DFT results

Task: estimate the r2SCAN+rVV10 result for Tb-substituted polar orthorhombic ZrO2 with Tb on 6.25% of cation sites and 1.56% of the O sites vacant to compensate it (cell and ions relaxed to zero stress, single Zr30Tb2O63 SQS cell).
Answer: density 6.136 g cm⁻³ and effective phonon frequency of the polar modes 290 cm⁻¹

Q: What does r2SCAN+rVV10 give for (Al, Nb) co-doped monoclinic HfO2 (P21/c) with 12.5% Al and 12.5% Nb on the cation sites (cell and ions relaxed to zero stress, single Hf24Al4Nb4O64 SQS cell)?
A: The density is 9.022 g cm⁻³ and the effective phonon frequency of the polar modes is 340 cm⁻¹.

Task: estimate the r2SCAN+rVV10 result for wz-AlN:Be,Ti with 16.7% Be and 16.7% Ti as percentages of all cation sites (cell and ions relaxed to zero stress, single Al32Be8Ti8N48 SQS cell).
Answer: density 3.373 g cm⁻³, effective polar phonon frequency for E ⊥ c 615 cm⁻¹ and effective polar phonon frequency for E ∥ c 512 cm⁻¹

Q: What does r2SCAN+rVV10 give for wurtzite AlN with Mg on 16.7% of the cation sites and Si on 16.7% of the cation sites (stress-free, one quasi-random Al32Mg8Si8N48 cell)?
A: The density is 3.227 g cm⁻³, the effective polar phonon frequency for E ⊥ c is 654 cm⁻¹ and the effective polar phonon frequency for E ∥ c is 606 cm⁻¹.

Task: estimate the r2SCAN+rVV10 result for polar orthorhombic (Pca21) HfO2 with Ca on 3.12% of the cation sites and compensating vacancies on 1.56% of the O sites ((001) film at -2% biaxial strain, one quasi-random Hf31CaO63 cell).
Answer: density 10.545 g cm⁻³ and effective phonon frequency of the polar modes 326 cm⁻¹

Task: estimate the rev-vdW-DF2 result for solid Ga(hmds)(C7H13N)H2 (C7H13N has SMILES C1CN2CCC1CC2) (molecular crystal, space group P21/c, Z = 4 in the primitive cell).
Answer: density 1.269 g cm⁻³ and unique-axis lattice constant 14.575 Å

Task: estimate the r2SCAN+rVV10 result for layer-ordered wurtzite AlN with Sc on 50% of cation sites, all in every second (0001) cation layer (variable-cell relaxation to zero stress, Al24Sc24N48 supercell).
Answer: density 3.377 g cm⁻³, effective polar phonon frequency for E ⊥ c 581 cm⁻¹ and effective polar phonon frequency for E ∥ c 508 cm⁻¹

Task: estimate the DFT-PBEsol result for silicon atoms randomly occupying iridium lattice sites in cubic Ir in Fm-3m (12.0 defects per 100 lattice sites).
Answer: density 20.5 g cm⁻³ and volume change relative to the perfect crystal with the same number of lattice sites (uncertainty at least 0.5 percentage points) -1.1 %